First-principles data

Calculations on the band of the Si-O stretch of OH bonded to Si (3 modes per cell) at the reacting site before the step O-H* + HfCl4 → O-HfCl3* + HCl on β-Si3N4(0001) with OH and NH coverages of 6.0 and 6.0 nm⁻² (simulation cell of 1.5 nm²) with PBEsol (remark: not checked against measurements; rough, from few k-points) yield an infrared band strength per cell, summed over the two in-plane axes of 410 km/mol.
With ωB97M-V//r2SCAN+rVV10, we obtain for the etch step *Hf + *OH + HF(g) + HF(g) → *Hf-F + HF(g) + H2O(g) (HF turning OH into H2O, with a second HF as the proton's relay) on OH-covered m-HfO2(001) with 7.6 nm⁻² bridge-bonded OH (cell area 1.06 nm²) (remark: not checked against measurements) a total adsorption energy of both molecules before reaction, negative if bound of -1.27 eV, an energy change of reaction, separated reactants to products after desorption of 0.26 eV, an energy of the separated products relative to the separated reactants, at the most favourable site found of -0.44 eV and an energy change from the separated reactants to the products as adsorbed, desorption not included of -1.69 eV.
With r2SCAN on HSE06 geometries, we obtain for substitutional silver in cubic diamond (carbon) (+2 charge state, S = 1/2, near-C3v symmetry) a spin population summed over all Ag atoms of 0.13 electrons and a spin population summed over all C atoms of 0.87 electrons.
Calculations on the reaction O-H* + O-SnBr3* → (O)2SnBr2* + HBr (later ligand exchange; following O-H* + SnBr4 → O-SnBr3* + HBr; the grafted Sn is bonded to one O and one OH of the surface) on hydroxylated rutile SnO2(110), with 4.7 terminal OH and 4.7 bridging OH per nm² (1.29 nm² cell) with RPBE//r2SCAN+rVV10 (remark: r2SCAN+rVV10 missed its lab check on barriers; sensitive to the slab's thickness) yield an activation barrier of 1.10 eV, an Ea,rev (from adsorbed products) of 0.03 eV and an energetic span of the reaction path, desorption included (largest rise from any state to a later one) of 1.10 eV.
With LDA, we obtain for the perovskite polymorph of SrSnO3 ((111) film at 0% biaxial strain, space group Pnma, pseudocubic axes a ≤ b ≤ c) (remark: the same calculation in r2SCAN+rVV10 missed its lab check; r2SCAN+rVV10 missed a lab check of how strain shifts anatase's soft mode) a soft-mode share of the b-axis lattice permittivity of 0.20 and a relative contribution of the soft mode to the lattice dielectric constant along c of 0.20.
Calculations on 2H-MoS2 (P63/mmc) with Cl on 6.25% of the S sites (2.3×10²¹ cm⁻³) (bulk layered crystal, periodic array of neutral dopants, at the undoped r2SCAN+rVV10 lattice, site symmetry 3m, no spin-orbit coupling) with r2SCAN on r2SCAN+rVV10 geometries (remark: not checked against measurements; another form is close in energy, and other methods may prefer it; its carriers are neither clearly free nor bound) yield a shift on doping of the fourth-lowest level into which the conduction band edge splits (majority spin) of 0.096 eV and a spectral weight of the fourth-lowest level into which the conduction band edge splits (majority spin) of 12 %.
With LAK on r2SCAN geometries, we obtain for an O atom (of a hydroxyl; neighbours Zn at 2.09 Å (which has 5 O), In at 2.20 Å (6 O), In at 2.29 Å (5 O); H at 0.969 Å; 0.97 Å from the defect) at interstitial H (charge -1; as a hydroxyl; nearest metals Zn at 2.5 Å, In at 2.6 Å, In at 2.8 Å, In at 2.9 Å and In at 3.3 Å) in amorphous 10:1:1 indium-gallium-zinc oxide (remark: such values missed their lab check; a learned potential made the glass; it may ionize in a larger cell; metals trap two of the electrons, and in HSE06 such forms are almost never as stable as charge +1) a NQCC C_Q for ¹⁷O of -6.93 MHz and a quadrupole asymmetry parameter η of 0.31.
Calculations on a defect pair of aluminum-site silicon and an oxygen interstitial in alpha-aluminum oxide (R-3c) (charge 0, spin 1/2, about C1 symmetry, nucleus: Al with 6 O at 1.83 to 2.06 Å, 2.31 Å from the atom with the most spin) with r2SCAN on HSE06 geometries (remark: this charge is never the stable one) yield a ²⁷Al nuclear quadrupole coupling constant (NQCC) of 4.50 MHz and a Voronoi spin population of the atom of -0.007 electrons.
With r2SCAN molecular dynamics, we obtain for the recoil ejection of H from the surface of bare buckled-dimer Si(100)-p(2×2) + H (13.5 nm⁻²) (outermost H atom with 1 H-Si bond to the surface, 4.337 eV recoil along the outward surface normal, 1.18 nm² cell, 0 K, single trajectory) an out-of-plane kinetic energy of the hydrogen atom at 1.93 fs of 3.54 eV, an out-of-plane kinetic energy of the hydrogen atom at 4.19 fs of 2.11 eV, an out-of-plane kinetic energy of the hydrogen atom at 7.17 fs of 0.99 eV, an out-of-plane kinetic energy of the hydrogen atom at 11.07 fs of 0.52 eV and an out-of-plane kinetic energy of the hydrogen atom at 17.61 fs of 0.26 eV.
With r2SCAN, we obtain for an O atom (neighbours Ga at 1.90 Å (which has 3 O), Ga at 1.95 Å (4 O), Zn at 1.99 Å (4 O), Zn at 2.15 Å (4 O); 1.58 Å from the defect) at an O vacancy (charge +1; the missing O was bonded to 2 Ga and 1 Zn; nearest metals Ga at 1.6 Å, Ga at 2.0 Å, Zn at 2.4 Å, Zn at 3.1 Å and Zn at 3.2 Å) in amorphous Ga-Zn-O with Ga:Zn = 1:1 (remark: not checked against measurements; a learned potential made the glass; this form is never the stable one in HSE06) an isotropic component of the ¹⁷O hyperfine tensor of -47.8 MHz, a smallest-magnitude ¹⁷O A-tensor principal component of -37.7 MHz, a principal value of A(¹⁷O) with the second-largest magnitude of -37.9 MHz and a largest-magnitude principal value of the ¹⁷O hyperfine tensor of -67.8 MHz.
Calculations on a Zn atom (bonded to 4 O; 3.89 Å from the defect) at an O vacancy (charge +2; the missing O was bonded to 1 Ga and 3 Zn; nearest metals Zn at 1.8 Å, Zn at 2.1 Å, Zn at 2.3 Å, Ga at 2.5 Å and Zn at 3.2 Å) in amorphous Ga-Zn-O with Ga:Zn = 1:5 with r2SCAN (remark: not checked against measurements; a learned potential made the glass; without the cell's charged background, about 0.2 eV higher per unit of positive charge; with the core hole its sign may differ) yield an initial-state Zn 1s core-level binding energy shift relative to the Zn average in the defect-free film of 0.20 eV and a change in the atom's initial-state Zn 1s binding energy on introducing the defect of 0.01 eV.
Calculations on the band of the skeletal bend at N bonded to two C and Si (mixed with the skeletal bend at SiH2 bonded to N and O; N-Si stretch of SiH2 bonded to N and O; the 2nd highest in wavenumber of 3 such; one mode per cell) at the reacting site before the step O-SiH2(NEt2)* + H2O → O-SiH2(OH)* + HNEt2 (earlier: SiH2(NEt2)2 binds at O-H and loses NEt2 as HNEt2) on a-InGaZnO4 (6.9 OH/nm²) (simulation cell of 1.2 nm²) with r2SCAN+rVV10 (remark: such values missed their lab check in r2SCAN+rVV10; one small patch, and a learned potential made the glass) yield a harmonic frequency of 415 1/cm and a harmonic vibrational frequency upon H-to-D isotopic substitution of 370 1/cm.
With r2SCAN, we obtain for substitutional Al on an Ga site with added F near the amorphous HfO2/amorphous InGaZnO4 interface (2.9 Å deep in a-InGaZnO4, measured from interface 1) (remark: one site in one model; its depth differs with its charge; not checked against measurements) a binding energy of F relative to interstitial F at 5.0 Å into the amorphous InGaZnO4, positive for bound, EF at the a-InGaZnO4 midgap of 0.36 eV and a binding energy (positive if bound) relative to interstitial F 5.0 Å into the amorphous InGaZnO4, Fermi level at the CBM of amorphous InGaZnO4 of 0.36 eV.
Calculations on O on As's site in luzonite Ga3AlAs4 (P-43m) (an ordered alloy, with the pure elements as reservoirs) with r2SCAN with HSE06 band edges (remark: not checked against measurements) yield an energy of defect formation with the Fermi level at the gap centre of -0.79 eV and an energetically most favorable charge state, Fermi level halfway between VBM and CBM of 1 e.
With LDA, we obtain for GaN, layered hexagonal, buckling suppressed by constraint, cation-site dopants Be (16.7%) and Ti (16.7%) (fully relaxed, single Ga32Be8Ti8N48 SQS) (remark: not checked against measurements) a total energy relative to the wurtzite structure of 298.4 meV per formula unit.
With one-shot HSE06 on r2SCAN+rVV10 orbitals and geometries, we obtain for an unsupported (100) thin film of β-phase (C2/m) Ga2O3 with a thickness of 6 cation layers (indexed on a 12.2 × 3.0 × 5.8 Å cell, 2×1 cell, bare, doped with 1 Sn for Ga and 1 N for O per 35 Å² cell, dopants in the middle layers) (remark: not checked against measurements) a solution energy (taking up rutile SnO2 and NH3 and giving off β-Ga2O3 and H2O) of 1.624 eV per Sn.